Task: estimate the hybrid DFT (HSE06) result for Mn on Si's site in diamond cubic Si in Fd-3m (net spin 2 μB at charge +1 and 3 μB at charge 0) (remark: may be a broken-symmetry spin state).
Answer: generalised configuration coordinate offset ΔQ between the +1 and 0 charge states 1.59 amu^½ Å and max. atomic displacement, +1/0 0.09 angstrom

Q: What does DFT (r2SCAN) give for Sc on Si's site in 4H-SiC in P63mc (on the quasi-cubic site of Si, net spin 1 μB at charge 0 and 0 μB at charge -1)?
A: The generalised configuration coordinate offset ΔQ between the 0 and -1 charge states is 0.89 amu^½ Å and the max. atomic displacement, 0/-1 is 0.11 angstrom.

Q: What does hybrid DFT (HSE06) give for the oxygen vacancy near the interface between nitrided SiO$_{2}$ and the polar faces of 4H-SiC (interface 1: nitrided SiO$_{2}$/4H-SiC(0001), Si face, depth into amorphous SiO$_{2}$: 5.5 Å, site coordination: 2 Si) (remark: one site in one model; one charge is only metastable; not converged with the cell's size; this method missed its lab check; includes rebonding)?
A: The mass-weighted structural difference between the equilibrium geometries in charge states +1 and 0 is 17.1 amu^½ Å.

Q: What does hybrid DFT (HSE06) give for substitutional Cr on the Al site in alpha-Al$_{2}$O$_{3}$ (net magnetization 4 μB (q = -1), 5 μB (q = -2))?
A: The generalised configuration coordinate offset ΔQ between the -1 and -2 charge states is 3.52 amu^½ Å and the max. atomic displacement, -1/-2 is 0.43 angstrom.

Task: estimate the DFT (r2SCAN) result for W in an interstitial position in GaN (total spin moment of 2 μB in the +2 charge state and 1 μB in the +1 charge state, with a metastable structure in the +1 charge state).
Answer: generalised configuration coordinate offset ΔQ between the +2 and +1 charge states 2.28 amu^½ Å and max. atomic displacement, +2/+1 0.17 angstrom

Task: estimate the DFT (r2SCAN) result for a vacant O site in quartz (SiO$_{2}$) in P3$_{2}$21 (total spin moment of 1 μB in the +1 charge state and 0 μB in the 0 charge state, with a metastable structure in the +1 charge state) (remark: one charge is never the lowest (negative U)).
Answer: generalised configuration coordinate offset ΔQ between the +1 and 0 charge states 2.89 amu^½ Å and max. atomic displacement, +1/0 0.32 angstrom

Q: What does DD-r2SCAN give for substitutional Y on the Al site complexed with a vacant Al site in AlN (net magnetization 3 μB (q = 0), 2 μB (q = -1)) (remark: the spin is unsure)?
A: The generalised configuration coordinate offset ΔQ between the 0 and -1 charge states is 1.22 amu^½ Å and the max. atomic displacement, 0/-1 is 0.12 angstrom.

Task: estimate the hybrid DFT (HSE06) result for an oxygen divacancy in ZnGaInO$_{4}$ in P2/m (ordered cations, at the O sites with nearest neighbours 1 Ga + 3 In (d$_{avg}$ = 2.15 Å) and 1 Ga + 3 In (d$_{avg}$ = 2.15 Å), spin moment 1 μB in the +3 charge state and 0 μB in the +2 charge state) (remark: one charge is never the lowest (negative U)).
Answer: generalised configuration coordinate offset ΔQ between the +3 and +2 charge states 4.94 amu^½ Å and max. atomic displacement, +3/+2 0.21 angstrom

Task: estimate the DFT (r2SCAN) result for substitutional Ir on the In site in InP (net magnetization 2 μB (q = 0), 3 μB (q = -1)) (remark: the spin is unsure).
Answer: generalised configuration coordinate offset ΔQ between the 0 and -1 charge states 2.29 amu^½ Å and max. atomic displacement, 0/-1 0.09 angstrom

Task: estimate the DD-r2SCAN result for a N-on-Si antisite in β-Si$_{3}$N$_{4}$ (net magnetization 1 μB (q = +2), 0 μB (q = +1)).
Answer: generalised configuration coordinate offset ΔQ between the +2 and +1 charge states 4.30 amu^½ Å and max. atomic displacement, +2/+1 0.73 angstrom

Task: estimate the DFT (r2SCAN) result for S on O's site in monoclinic HfO2 in P21/c (on the O site with 3 Hf neighbours at a mean 2.08 Å, net spin 0 μB at charge +2 and 1 μB at charge +1) (remark: it has rearranged away from the named sites; one charge is never the lowest (negative U)).
Answer: generalised configuration coordinate offset ΔQ between the +2 and +1 charge states 4.50 amu^½ Å and max. atomic displacement, +2/+1 0.42 angstrom

Q: What does hybrid DFT (HSE06) give for interstitial H near the interface of amorphous Al2O3 on amorphous InGa3Zn2O8 (0.6 Å into the amorphous InGa3Zn2O8 from interface 1, bonded to 1 O at charge +1, bonded to 1 Ga + 1 Zn at charge -1) (remark: one site in one model; a metastable level; the glass itself may hold the carrier; the H stays a proton, with its electrons on the stack's own atoms; not converged with the cell's size; its depth differs with its charge; this method missed its lab check; includes rebonding)?
A: The mass-weighted structural difference between the equilibrium geometries in charge states 0 and -1 is 23.7 amu^½ Å.

Task: estimate the hybrid DFT (HSE06) result for substitutional N complexed with substitutional Si in Ge (net magnetization 0 μB (q = +1), 1 μB (q = 0)).
Answer: generalised configuration coordinate offset ΔQ between the +1 and 0 charge states 5.92 amu^½ Å and max. atomic displacement, +1/0 0.55 angstrom

Task: estimate the hybrid DFT (HSE06) result for an O vacancy near the interface of Al2O3 on Al0.25Ga0.75N(0001) (1.1 Å into the amorphous Al2O3 from interface 2, the N face, (000-1), of Al0.25Ga0.75N against Al2O3, at a site bonded to 3 Al) (remark: one site in one model; a nearby site is lower; a lower state of another sort isn't counted; the defect moves or rebonds away from this site; a lower structure may be missing; this method missed its lab check; includes rebonding).
Answer: mass-weighted structural difference between the equilibrium geometries in charge states +2 and 0 16.5 amu^½ Å

Task: estimate the DFT (r2SCAN) result for substitutional Ag on the Zn site in ZnO (net magnetization 1 μB (q = 0), 0 μB (q = -1)).
Answer: generalised configuration coordinate offset ΔQ between the 0 and -1 charge states 3.26 amu^½ Å and max. atomic displacement, 0/-1 0.23 angstrom

Q: What does hybrid DFT (HSE06) give for Al on La's site in hexagonal La2O3 in P-3m1 (net spin 1 μB at charge +1 and 0 μB at charge 0)?
A: The generalised configuration coordinate offset ΔQ between the +1 and 0 charge states is 3.64 amu^½ Å and the max. atomic displacement, +1/0 is 0.26 angstrom.